DFT results

With DFT-HSE06, we obtain for neutral gallium on the phosphorus site (Ga<sub>P</sub>) (next to 2 Al and 2 Ga) in ordered Ga<sub>0.625</sub>Al<sub>0.375</sub>P<sub>0.25</sub>As<sub>0.75</sub> (Pm) (32-atom cell, from the pure elements) (remark: doubtful: it includes the strain energy of another functional's geometry) an E<sub>f</sub> of 3.17 eV.
With DFT-HSE06, we obtain for neutral gallium on the cobalt site (Ga<sub>Co</sub>) in Ga<sub>9</sub>Co<sub>2</sub>Ba (P6/mmm) (24-atom cell, from the pure elements) (remark: doubtful: it includes the strain energy of another functional's geometry) an E<sub>f</sub> of 2.94 eV.